First-principles data

Crystal; Symmetry; Theory; Result
CoIn3; Pnma; r2SCAN; ρλ along the worst axis 28.6 ×10⁻¹⁶ Ω m²
MgRhPt2; P4/mmm; r2SCAN; ρλ along the worst axis 8.49 ×10⁻¹⁶ Ω m²
CaCo2Ge2; I4/mmm; r2SCAN; ρλ along the worst axis 21.8 ×10⁻¹⁶ Ω m²
AcCmN2; R-3m; r2SCAN; "ρλ along the worst axis 326 ×10⁻¹⁶ Ω m²; current spin polarization 100 %"
Y2AgSe; R-3m; r2SCAN+rVV10; ρλ along the worst axis 24.7 ×10⁻¹⁶ Ω m²
MgGa2; P63/mmc; r2SCAN; ρλ along the worst axis 23.9 ×10⁻¹⁶ Ω m²
LaNbPO; P4/nmm; r2SCAN; ρλ along the worst axis 277 ×10⁻¹⁶ Ω m²
Y3FeC4; Immm; r2SCAN; ρλ along the worst axis 59.0 ×10⁻¹⁶ Ω m²